Computed values

| compound | symmetry | theory | calculated band gap [eV] |
|---|---|---|---|
| Rb3InSb2 | Ibam | G0W0 with spin-orbit coupling | 1.42 |